First-principles data

FeCo4 (I4/m), (100) surface, 9.4 Å film
functional: r2SCAN meta-GGA
γ_surf: 2.80 J/m^2

sodium chromate(VI) (Na₂CrO₄) (I4̄2m, No. 121), (100)-oriented surface, t_film = 11.0 Å
functional: WC
remark: doubtful: it includes the strain energy of another functional's geometry
γ_surf: 0.31 J/m^2

(001) Mg₄YPt₂ surface (P4₂/mnm, No. 136), t_film = 4.4 Å
functional: HSE06 hybrid DFT
remark: doubtful: it includes the strain energy of another functional's geometry
γ_surf: 1.08 J/m^2

(001) RuGa₂ surface (Fddd, No. 70), t_film = 13.0 Å
functional: MACE-MPA-0 (machine-learned potential)
γ_surf: 1.29 J/m^2